DFT results

r2SCAN+rVV10 gives ReTe$_2$Cl$_{12}$ (space group P$\bar{1}$, No. 2) a mean Re spin magnetic moment including the spin polarization it induces of 3 μB. r2SCAN+U gives MnCrNbO$_6$ (space group P4$_2$nm, No. 102) a mean Mn spin magnetic moment including the spin polarization it induces of 3 μB and a mean Cr spin magnetic moment including the spin polarization it induces of 3 μB. r2SCAN+U gives MnRhVO6 (space group P-31c) a mean Mn spin magnetic moment including the spin polarization it induces of 3 μB. r2SCAN+rVV10 gives Cs$_4$MnAs$_2$S$_8$ (space group P$\bar{1}$, No. 2) a mean Mn spin magnetic moment including the spin polarization it induces of 5 μB. r2SCAN gives Cr$_6$AlSn (space group R$\bar{3}$, No. 148) (remark: With all its spins parallel, the crystal lies 284 meV per spin above this order in r2SCAN, which is far less than in the model. So its spins don't follow the model, and none of these values can be relied on) a mean Cr spin magnetic moment including the spin polarization it induces of 3.35 μB. r2SCAN gives monoclinic barium cerium rhenium oxide Ba2CeReO6 (space group C2/m) a mean Re spin magnetic moment including the spin polarization it induces of 2.93 μB. r2SCAN+rVV10 gives TlAg$_2$ReBr$_8$ (space group P2/m, No. 10) a mean Re spin magnetic moment including the spin polarization it induces of 2.2 μB. r2SCAN+U gives Sr$_2$FeTaO$_6$ (space group P2$_1$/c, No. 14) a mean Fe spin magnetic moment including the spin polarization it induces of 5 μB. r2SCAN+U gives thallium cobalt trichloride (space group P6$_3$/mmc, No. 194) a mean Co spin magnetic moment including the spin polarization it induces of 3 μB. r2SCAN+rVV10 gives K4VS4 (space group P42/nmc) a mean V spin magnetic moment including the spin polarization it induces of 1 μB. r2SCAN predicts that ZrTiPdIn (space group P4mm, No. 99) has a mean Ti spin magnetic moment including the spin polarization it induces of 0.77 μB. r2SCAN gives Zr2Co2Pd (space group P4/mbm) (remark: With all its spins parallel, the crystal lies 1.7 meV per spin above this order in r2SCAN, which is far less than in the model. So its spins don't follow the model, and none of these values can be relied on) a mean Co spin magnetic moment including the spin polarization it induces of 0.70 μB.